DFT results

transition-state theory on HSE06-D3(BJ)//r2SCAN+rVV10 run on H/InN(0001), reaction Ga(CH3)3(g) + H* → Ga(CH3)2* + CH4(g) (exchange with a surface group; the molecule's C atom bonds to the surface group's H atom, and the rest of the molecule stays on the surface) at a surface In atom, three out of four top-layer atoms carry H, 1.30 nm² simulation cell (remark: not checked against measurements; the barrier may be largely the molecule's release from another site) finished: log10 r (r in s⁻¹ per free site), from the gas phase at 1 Torr and 400 °C = -1.9, log10 r (r in s⁻¹ per free site), from the gas phase at 1 Torr and 550 °C = -1.6, log10 r (r in s⁻¹ per free site), from the gas phase at 1 Torr and 700 °C = -1.3, log10 k (s⁻¹) for barrier crossing from the adsorbed state, 400 °C = 2.3, log10 k (s⁻¹) for barrier crossing from the adsorbed state, 550 °C = 4.1, log10 k (s⁻¹) for barrier crossing from the adsorbed state, 700 °C = 5.3
transition-state theory on rev-vdW-DF2//r2SCAN+rVV10 run on dried amorphous SiO2, with strained, exposed Si and 1.4 free OH per nm², reaction O-H* + AlMe3 → O-AlMe2* + CH4 (first ligand exchange), 1.45 nm² simulation cell (remark: r2SCAN+rVV10 missed its lab check on barriers; one patch of a glass that a learned potential made) finished: log10 r (r in s⁻¹ per free site), from the gas phase at 1 Torr and 400 °C = 4.1, log10 k (s⁻¹) for barrier crossing from the adsorbed state, 100 °C = 8.9, log10 k (s⁻¹) for barrier crossing from the adsorbed state, 200 °C = 9.5, log10 k (s⁻¹) for barrier crossing from the adsorbed state, 300 °C = 10.0, log10 k (s⁻¹) for barrier crossing from the adsorbed state, 400 °C = 10.3
transition-state theory on ωB97M-V//r2SCAN+rVV10 run on hydrogen-terminated diamond (001) (2×1) surface, reaction SiH3(g) + H* → SiH4(g) (abstraction by a radical) at a surface C atom, 1.01 nm² simulation cell (remark: r2SCAN+rVV10 missed its lab check on barriers) finished: log10 r (r in s⁻¹ per free site), from the gas phase at 1 Torr and 700 °C = 0.8, log10 r (r in s⁻¹ per free site), from the gas phase at 1 Torr and 900 °C = 1.5, log10 r (r in s⁻¹ per free site), from the gas phase at 1 Torr and 1100 °C = 2.0
transition-state theory on HSE06-D3(BJ)//r2SCAN+rVV10 run on Ge(100)-(2×1), with one H on each dimer atom, etch step (*Ge)2(*GeH)Ge• + CHF3(g) → (*Ge)2(*GeH)GeF + CHF2(g) (the dangling bond taking F from CHF3), 1.28 nm² cell (remark: this method missed its lab check on barriers; semilocal DFT tends to lower or remove radicals' barriers) finished: log₁₀ of the barrier-crossing rate (s⁻¹ per free site) from the gas phase at 25 °C and 1 Torr = -22.0, log₁₀ of the barrier-crossing rate (s⁻¹ per free site) from the gas phase at 250 °C and 1 Torr = -11.0, log₁₀ of the barrier-crossing rate (s⁻¹ per free site) from the gas phase at 600 °C and 1 Torr = -5.0, log₁₀ of the surface reaction rate constant k (s⁻¹) from the adsorbed state at 25 °C = -14.1, log₁₀ of the surface reaction rate constant k (s⁻¹) from the adsorbed state at 250 °C = -2.4
transition-state theory on HSE06-D3(BJ)//r2SCAN+rVV10 run on (0001)-oriented β-Si3N4 covered by NH2 and NH species at respective areal densities of 6.0 and 6.0 per nm², etch step (*N)GeF3 + HF(g) → *NH + GeF4(g) (HF breaking the last Ge-N back bond; once the site has reacted with 2 HF; Ge in place of the reacting Si atom; the site also has a dative bond to *NH; the site also has a dative bond to *NH2), lateral cell size: 1.50 nm² (remark: r2SCAN+rVV10 missed its lab check on barriers; a higher saddle may lie on the way; other bonds change too; the reference surface relaxed to a lower form) finished: log₁₀ of the barrier-crossing rate (s⁻¹ per free site) from the gas phase at 250 °C and 1 Torr = -6.5, log₁₀ of the barrier-crossing rate (s⁻¹ per free site) from the gas phase at 600 °C and 1 Torr = -2.3, log₁₀ of the surface reaction rate constant k (s⁻¹) from the adsorbed state at 25 °C = -14.7, log₁₀ of the surface reaction rate constant k (s⁻¹) from the adsorbed state at 250 °C = -2.4, log₁₀ of the surface reaction rate constant k (s⁻¹) from the adsorbed state at 600 °C = 4.2
transition-state theory on HSE06-D3(BJ)//r2SCAN+rVV10 run on Si(111), with one Br on each top Si atom, etch step (*Si)3SiBr + HF(g) → (*Si)2SiBrF + *SiH (HF breaking the Si-Si back bond), 1.15 nm² cell (remark: r2SCAN+rVV10 missed its lab check on barriers; a higher saddle may lie on the way; other bonds change too) finished: log₁₀ of the barrier-crossing rate (s⁻¹ per free site) from the gas phase at 25 °C and 1 Torr = -40.8, log₁₀ of the barrier-crossing rate (s⁻¹ per free site) from the gas phase at 250 °C and 1 Torr = -22.2, log₁₀ of the barrier-crossing rate (s⁻¹ per free site) from the gas phase at 600 °C and 1 Torr = -12.1, log₁₀ of the surface reaction rate constant k (s⁻¹) from the adsorbed state at 25 °C = -34.7, log₁₀ of the surface reaction rate constant k (s⁻¹) from the adsorbed state at 250 °C = -15.2
transition-state theory on HSE06-D3(BJ)//r2SCAN+rVV10 run on fluorinated α-Al2O3 (0001) surface with an F coverage of 15.3 nm⁻², ligand transfer F* + BI3 → I* + BFI2, which hands I to a top Al atom (originally bonded to 3 O and 3 F), in-plane supercell area: 1.37 nm2 (remark: r2SCAN+rVV10 missed its lab check on barriers; a surface atom is also pulled from its site) finished: log10 r (r in s⁻¹ per free site) from the gas phase at 1 Torr, 150 °C = -26.7, log10 r (r in s⁻¹ per free site) from the gas phase at 1 Torr, 250 °C = -21.4, log10 r (r in s⁻¹ per free site) from the gas phase at 1 Torr, 350 °C = -17.8, log10 k (k in s⁻¹) at 150 °C, starting from the adsorbed state = -21.2, log10 k (k in s⁻¹) at 250 °C, starting from the adsorbed state = -14.7, log10 k (k in s⁻¹) at 350 °C, starting from the adsorbed state = -10.3
transition-state theory on RPBE//r2SCAN+rVV10 run on otherwise clean AlN(10-10), reaction NH3(g) + Cl* → NH2* + HCl(g) (exchange with a surface group; the molecule's H atom bonds to the surface group's Cl atom, and the rest of the molecule stays on the surface) at a surface Al atom, a neighbouring N bears H, 1.23 nm² cell (remark: not checked against measurements; a higher saddle may lie on the way; the barrier may be largely the molecule's release from another site; the products lie above the transition state) finished: log10 of the barrier-crossing rate in s⁻¹ per vacant site from the gas phase at 1100 °C and 1 Torr = -2.0, log10 of the barrier-crossing rate in s⁻¹ per vacant site from the gas phase at 1350 °C and 1 Torr = -1.2, log10 of the barrier-crossing rate in s⁻¹ per vacant site from the gas phase at 1600 °C and 1 Torr = -0.6, log10 k for the surface reaction of the adsorbed reactant (k in s⁻¹, 1100 °C) = 3.7, log10 k for the surface reaction of the adsorbed reactant (k in s⁻¹, 1350 °C) = 5.2, log10 k for the surface reaction of the adsorbed reactant (k in s⁻¹, 1600 °C) = 6.3